[PBEsol] isolated Ag adatom at the A-type step (square microfacet) of Ru(0001) (remark: the same calculation in r2SCAN+rVV10 missed its lab check on metal adatoms): step-foot adsorption energy, E_ads = E(slab+atom) − E(slab) − E(atom) = -3.553 eV
[r2SCAN+rVV10] bare Cu2O(111), etch step CH2F2(g) → CH2F (on 1 Cu) + F (on 1 Cu), with the surface's Cu-Cu and Cu-Cu formed (CH2F2 breaking its C-F bond), 1.24 nm² cell (remark: the saddle covers only a later part of the step; the surface is metastable, as it has a lower form): change in the slab's outward dipole per simulation cell on going from the unreacted surface to the saddle point = 0.03 e Å
[HSE06] ZrSiO4 (space group No. 141), (P_Si–N_O) defect complex, charge -1, spin 1/2, about C1 symmetry, nucleus: Zr with 8 O at 2.20 to 2.32 Å, with the most spin (remark: hardly checked against measurements for such a metal; this charge is never the stable one; much of the isotropic part may be the PAW potential's error; the isotropic part is numerically unsure by about 3 MHz; the orbital term is left out, and may be large; the isotropic part lacks core polarization): smallest-magnitude principal value of the ⁹¹Zr hyperfine tensor = 136 MHz, intermediate-magnitude principal value of the ⁹¹Zr hyperfine tensor = 136 MHz, ⁹¹Zr principal hyperfine coupling constant of largest magnitude = 218 MHz
[optB88-vdW//rev-vdW-DF2] reaction ZrBr4(g) + 13/6 [AlCl3]2(g) + 13/2 H2(g) → ZrAl3(s) + 4/3 AlBr3(g) + 13 HCl(g) (remark: this method missed its lab check, putting depositions too far uphill): reaction energy from total electronic energies = 16.54 eV, reaction Gibbs energy at 200 °C with all gaseous species at partial pressures of 1 bar = 13.19 eV, reaction Gibbs energy at 300 °C with all gaseous species at partial pressures of 1 bar = 12.50 eV, reaction Gibbs energy at 400 °C with all gaseous species at partial pressures of 1 bar = 11.83 eV
[HSE06] interstitial F near the interface of SiO2 on Si(001) (model 2), 1.3 Å into the Si from interface 1, bonded to 2 Si at charge +1, bonded to 1 Si at charge -1 (remark: one site in one model; a metastable level; includes a wider rearrangement of the stack; its rebonding leaves an atom further out short of a bond; the defect moves or rebonds away from this site; its depth differs with its charge; this method missed its lab check; includes rebonding): unrelaxed charge transition level (0 → -1, initial-state geometry) with respect to the valence band top of Si = 1.31 eV, ionic relaxation energy in charge state -1 after a vertical transition from charge state 0 = 0.87 eV, configuration coordinate displacement ΔQ for the 0/-1 transition = 21.8 amu^½ Å
[HSE06] O-site C with added H close to the a-HfO2/a-InGa3Zn2O8 interface, at a depth of 6.8 Å in amorphous InGa3Zn2O8 from interface 2 (remark: one site in one model): M_tot (spin) for charge state +2 = 1 Bohr magnetons, max. Hirshfeld spin per atom (C, q = +2) = 0.33 Bohr magnetons
[DD-PBE0 on HSE06 geometries] m-ZrO2, Ag_Zr, charge -2, spin 1/2, about C1 symmetry, nucleus: Zr with 7 O at 1.99 to 2.28 Å, 3.71 Å from the atom with the most spin (remark: hardly checked against measurements for such a metal; the isotropic part is numerically unsure by about 3 MHz; the isotropic part lacks core polarization): isotropic component of the ⁹¹Zr hyperfine tensor = -9.80 MHz
[r2SCAN+rVV10 on rev-vdW-DF2 geometries] WO3(001) (monoclinic, clean surface), ordered monolayer of the thiol C7H8S (R-SH → RS* + H*, R = benzyl, H* on a surface anion) (remark: this kind of calculation missed its lab check; at one density or more, protons moved, so the layer isn't quite the equation's product): surface density that minimises the energy per molecule, of the two values 1.84 and 3.69 = 3.69 molecules/nm²
[harmonic transition-state theory on RPBE//rev-vdW-DF2] CHCCCH* → 2 CHC* on Rh(100): log10 kf(200 °C) in s⁻¹ = 0.4, log10 kf(300 °C) in s⁻¹ = 2.7, log10 kf(400 °C) in s⁻¹ = 4.3, log10 of the reverse reaction rate per site in s⁻¹ at unit coverages and 300 °C = -0.8, log10 of the reactive uptake coefficient per gas-surface collision at T = 300 °C = 0.0
[r2SCAN on HSE06 geometries] MgO (space group Fm-3m), Li on Mg's site next to Li on Mg's site, charge 0, spin 1, about D2h symmetry, nucleus: O with 6 Mg at 2.10 to 2.17 Å, 2.77 Å from the atom with the most spin, mean of 2 alike (remark: HSE06, which gave the structure, may spread the hole too far; in a test radical the isotropic part was over 25% off the all-electron value): ¹⁷O isotropic hyperfine coupling constant = -9.13 MHz, electron–nuclear dipolar coupling constant T for ¹⁷O (A∥ = A_iso + 2T) = -10.1 MHz
[r2SCAN+rVV10] amorphous SiOCN with 11 at.% H (Si40O40N18C10H14 model), reaction Si-C + HCl → Si-Cl + H-C of one molecule with one Si-C bond, at one 2.03 Å bond picked for a low transition state, with the attacked Si bonded to 1 O, 1 N and 2 C, and the leaving C to 4 Si at angles of 99°, 115° and 116° to the bond, with the molecule beside it, before it reacts (remark: the glass is a bond-switching model): Si···C separation of the attacked centre and the leaving atom = 2.02 Å, Si(attacked)–Cl(molecule) distance = 3.84 Å, distance between the Cl of the molecule and the transferred H = 1.30 Å, C(leaving)–H(transferred) distance = 3.64 Å
[r2SCAN ΔSCF] amorphous gallium-zinc oxide (2:1 Ga:Zn), O atom (neighbours Ga at 1.84 Å (which has 4 O), Ga at 1.88 Å (3 O), Zn at 1.94 Å (4 O); 2.94 Å from the defect) at an O vacancy (charge 0; the missing O was bonded to 3 Ga; nearest metals Ga at 1.4 Å, Ga at 1.9 Å, Ga at 2.7 Å, Zn at 3.2 Å and Ga at 3.5 Å) (remark: not checked against measurements; a learned potential made the glass): core-electron binding energy shift ΔCEBE of O 1s from the O mean in the defect-free film = -0.74 eV
[r2SCAN ΔSCF] amorphous In-Ga-Zn oxide (In:Ga:Zn = 10:1:1), O atom (neighbours Zn at 1.96 Å (which has 5 O), In at 2.11 Å (6 O), In at 2.13 Å (3 O); 3.06 Å from the defect) at an O vacancy with one H 3.6 Å away (charge -1; as H on metal; the missing O was bonded to 3 In and 1 Zn; the metals nearest to the vacant site are In at 1.7 Å, In at 2.0 Å, In at 2.3 Å, In at 3.5 Å and In at 3.9 Å) (remark: not checked against measurements; a learned potential made the glass; it may ionize in a larger cell; metals trap two of the electrons, and in HSE06 such forms are almost never as stable as charge +1; without the cell's charged background, about 0.2 eV higher per unit of positive charge): core-electron binding energy shift ΔCEBE of O 1s from the O mean in the defect-free film = -0.32 eV
[r2SCAN+rVV10 on r2SCAN geometries] interstitial Ag impurity in hydrogenated silicon nitride dielectric (amorphous SiN:H, [H] = 20 at.%), midgap Fermi level (remark: not checked against measurements; the glass is a bond-switching model; the guest binds to a flaw of the glass in some cells): energetically favored charge state = 1 e
[HSE06 on r2SCAN geometries] amorphous In-Ga-Zn oxide (In:Ga:Zn = 3:2:1), O atom (of a hydroxyl; neighbours In at 2.14 Å (which has 5 O), In at 2.20 Å (6 O); H at 1.001 Å; 1.0 Å from the defect) at interstitial H (charge -1; as a hydroxyl; nearest metals Ga at 2.3 Å, In at 2.3 Å, In at 2.6 Å, In at 2.9 Å and Ga at 2.9 Å) (remark: such values missed their lab check; a learned potential made the glass; it may ionize in a larger cell; metals trap two of the electrons, and in HSE06 such forms are almost never as stable as charge +1): ¹⁷O QCC (C_Q) = 5.36 MHz, electric field gradient asymmetry parameter = 0.21
[DD-PBE0 on HSE06 geometries] m-HfO2, (Ta_Hf–S_O) defect complex, charge -1, spin 1, on the O site with 3 Hf at a mean 2.08 Å, about C1 symmetry, nucleus: S with 1 Ta at 2.33 Å, 3 Hf at 2.37 to 3.07 Å and 1 O at 2.68 Å, part of the defect, 2.33 Å from the atom with the most spin (remark: the isotropic part lacks core polarization): isotropic hyperfine parameter a for ³³S = -6.60 MHz, ³³S axial hyperfine coupling constant b (where A∥ = a + 2b) = -0.61 MHz
[r2SCAN] Pt interstitial in a-Ru50Zr50, largest interstitial voids as initial sites, relaxed, arithmetic mean over sites (remark: a learned potential made the glass): q_Bader(Pt) at the lowest-barrier saddle point = -1.52 e, Bader atomic volume of Pt at the saddle point of the lowest-barrier jump = 23.9 Å3, magnetic moment on Pt at the transition state for the lowest-energy-barrier hop = 0 Bohr magnetons, closest-atom distance from Pt at the transition state of the lowest-barrier diffusion hop = 2.58 Å
[RPBE on rescaled r2SCAN geometries] CuAl2 (space group No. 140), unsupported (101) film with a thickness of 1.12 nm, made, slab of 18 atomic layers cleaved to leave Al 0.34 Å above the underlying Cu plane on each face, upper face carrying an ordered array of 4.3 Cl adatoms per nm² (remark: this method missed its lab check on elements' work functions): work function Φ averaged over both faces = 4.62 eV
[PBEsol on HSE06 geometries] AlN, (Ti_Al–Sc_Al) defect complex, charge -1, spin 1, about Cs symmetry, nucleus: Al with 4 N at 1.81 to 1.91 Å, 3.18 Å from the atom with the most spin, mean of 2 alike: e²qQ/h of ²⁷Al = -3.70 MHz, Voronoi atomic spin population ρ = 0.012 electrons
[a mean-field microkinetic model on RPBE//rev-vdW-DF2 (worse than guessing on published processes)] thermal atomic layer deposition of MoSi2 from MoI4 followed by Si3H8 on the Mo/Si-terminated (110) surface of tetragonal MoSi2, doses: 10 Pa for 2 s then 100 Pa for 10 s, with 5 s purges (remark: this model missed its lab check; growth from the precursor alone may be false; some by-products' volatility is assumed; no growth of MoSi2; that may be false, as this functional puts deposition too far uphill): net growth per cycle (GPC) of Mo at 100 °C = 0.00 atoms/nm², net growth per cycle (GPC) of Si at 100 °C = 0.00 atoms/nm², net growth per cycle (GPC) of Mo at 200 °C = 0.029 atoms/nm², net growth per cycle (GPC) of Si at 200 °C = 0.059 atoms/nm²
[r2SCAN+rVV10] substrate-free Hf0.5Zr0.5O2 film 8 cation layers thick, cut parallel to the (210) plane of the antipolar Pbca crystal, 6 H2O adsorbed on each side of the slab per 73 Å² cell, Hf and Zr on alternating planes, indexed to a 10.0 × 5.2 × 5.1 Å bulk cell (remark: not checked against measurements; sensitive to the arrangement of H): (d_1,2 − d_bulk)/d_bulk for cation planes numbered from the face with higher E_vac = 2.7 %, (d_2,3 − d_bulk)/d_bulk for cation planes numbered from the face with higher E_vac = -1.5 %, (d_3,4 − d_bulk)/d_bulk for cation planes numbered from the face with higher E_vac = 1.5 %, (d_4,5 − d_bulk)/d_bulk for cation planes numbered from the face with higher E_vac = -0.7 %, (d_5,6 − d_bulk)/d_bulk for cation planes numbered from the face with higher E_vac = 1.4 %, (d_6,7 − d_bulk)/d_bulk for cation planes numbered from the face with higher E_vac = -1.4 %
[CCSD(T)//ωB97X-D3(BJ)] the gas-phase ion-pair formation e⁻ + HfEt(NMe2) → HfEt⁻ + NMe2⁺ (rearranged) + e⁻ (remark: not checked against measurements; the spin-orbit correction may lower a closed shell slightly too much): minimum energy thermochemically required for the reaction at 0 K = 9.75 eV
[HSE06 on r2SCAN geometries] amorphous indium-gallium oxide (1:5 In:Ga), Ga atom (bonded to 4 O; 3.57 Å from the defect) at an O vacancy (charge 0; the missing O was bonded to 2 In and 2 Ga; nearest metals Ga at 1.0 Å, Ga at 2.2 Å, In at 2.2 Å, In at 2.8 Å and Ga at 3.2 Å) (remark: such values missed their lab check; a learned potential made the glass): ⁷¹Ga quadrupolar coupling constant C_Q = 21.6 MHz
[RPBE] InN (space group No. 186), wurtzite, uniaxial tension along [10-10], all other stress components relaxed: σ_true (tension, ε = 15%) = 19.0 GPa, σ_true (tension, ε = 17.5%) = 20.7 GPa, σ_true (tension, ε = 20%) = 21.3 GPa, σ_true (tension, ε = 22.5%) = 20.9 GPa, σ_true (tension, ε = 25%) = 4.57 GPa